formula & space group & case & functional & net moment [μB/atom] \\
\hline
CsMnOSe & P4/nmm & on the lattice of TlMnOSe & PBEsol & 0.93 \\
Fe5Co2Ni & P4/mmm & - & SOGGA11 & 2.10 \\